Calculated properties

At the r2SCAN+rVV10 level, the reaction APTES → C9H22NO3Si* + H* (by C-H scission, with the H going to the surface's N; APTES = (3-aminopropyl)triethoxysilane) on clean TiN(100) (1.16 nm² surface unit cell) shows a newly formed H-N bond length in the product of 1.03 angstrom.

According to r2SCAN with semicore states, a Zn atom (bonded to 5 O at 1.96 to 2.29 Å) in amorphous oxide of In and Zn in the atomic ratio 1:3 (pristine structure from quench run 2) (remark: such values missed their lab check; a learned potential made the glass) has a QCC C_Q for Zn-67 of -17.1 MHz.

At the transition-state theory on r2SCAN+rVV10 level, the etch step (*O)2(*SiH)SiF + HF(g) → (*O)(*SiH)SiF2 + *OH (HF breaking the Si-O back bond; O inserted in two of its back bonds) on H/Si(100)-(2×1) with H-Si-Si-H dimers (1.18 nm² supercell) (remark: this method missed its lab check on barriers) shows a log10(r/s⁻¹) for barrier crossing per vacant site from the gas at 1 Torr and 25 °C of -5.0, a log10(r/s⁻¹) for barrier crossing per vacant site from the gas at 1 Torr and 250 °C of -1.8, a log10(r/s⁻¹) for barrier crossing per vacant site from the gas at 1 Torr and 600 °C of 0.0, a log₁₀[k(25 °C)/s⁻¹] for reaction from the adsorbed complex of -1.7, a log₁₀[k(250 °C)/s⁻¹] for reaction from the adsorbed complex of 4.1 and a log₁₀[k(600 °C)/s⁻¹] for reaction from the adsorbed complex of 7.2.

According to transition-state theory on rev-vdW-DF2//r2SCAN+rVV10, the etch step *Mo + *Cl → MoCl(g) (the Mo is an adatom, and takes Cl from the terrace) on Mo(110) with its terrace covered by 0.9 Cl per nm² (surface unit cell of 1.12 nm²) (remark: not checked against measurements; a higher saddle may lie on the way; the products lie above the transition state) has a log10[k(25 °C)/s⁻¹] for crossing the barrier of 3.1, a log10[k(250 °C)/s⁻¹] for crossing the barrier of 7.3 and a log10[k(600 °C)/s⁻¹] for crossing the barrier of 9.5.

According to PBEsol, monoclinic P21/c Hf0.5Zr0.5O2 (Hf16Zr16O64 SQS supercell, one configuration, matched to the polar phase's (111) plane at +1% biaxial strain, own lowest-energy orientation) (remark: not checked against measurements) has an energy relative to the polar o-phase (Pca2_1) film of 15.8 meV per formula unit.

According to PBEsol on HSE06 geometries, the model's 15 Hf atoms bonded to seven O in the amorphous HfO2 in a stack of HfO2 on the In-terminated InP(001) surface (remark: atoms' shifts narrowly missed their lab check; one small model of the interface; the frozen core made Hf's shifts 21% too large in test molecules) has a mean initial-state Hf 4f core-level shift (CLS), referenced to the average BE inside the a-HfO2 of 0.08 eV, an initial-state Hf 4f XPS shift (minimum, referenced to the average peak position inside the amorphous HfO2 film) of -0.63 eV and a maximum initial-state Hf 4f core-level shift relative to the mean line inside the amorphous HfO2 of 0.53 eV.

At the harmonic transition-state theory on r2SCAN+rVV10//rev-vdW-DF2 level, decomposition of adsorbed SiCl3CH3 to adsorbed CH3 and adsorbed SiCl3 on the Ir(111) surface (remark: the same calculation in rev-vdW-DF2 missed its lab check on barriers; only an estimate, as no saddle converged) shows a log10(k_1/s⁻¹), forward step, T = 200 °C of 6.2, a log10(k_1/s⁻¹), forward step, T = 300 °C of 7.2, a log10(k_1/s⁻¹), forward step, T = 400 °C of 7.9, a log10 of the reverse rate constant in s⁻¹ at 300 °C, per site at unit coverages of -3.7 and a common logarithm of the reaction probability per molecule striking the surface from the gas at 300 °C of -3.1.

At the HSE06 on r2SCAN geometries level, an O atom (bonded to 4 In; 2.63 Å from the defect) at interstitial H (charge -1; as a hydroxyl; nearest metals In at 2.6 Å, In at 2.7 Å, In at 2.8 Å, In at 2.9 Å and In at 3.0 Å) in In2O3 (amorphous) (remark: such values missed their lab check; a learned potential made the glass; metals trap two of the electrons, and in HSE06 such forms are almost never as stable as charge +1; includes a lasting rearrangement of the glass) shows an oxygen-17 quadrupolar coupling C_Q of -2.73 MHz.